Simulation summary

orthorhombic Ba3NiRu2Ir3As6 (F222, No. 22) was studied in SOGGA (remark: doubtful: it includes the strain energy of another functional's geometry), where its ΔH_mix relative to BaRuIrAs2 (I-4m2) and BaNiIrAs2 (I-4m2) equals -2.261 meV per atom.